DFT results

In4Ca2S5O3 (Cm, No. 8)
functional: SOGGA
remark: doubtful: it includes the strain energy of another functional's geometry
ΔH_mix relative to CaIn2O4 (Fd-3m) and CaIn2S4 (Fd-3m): 42.60 meV per atom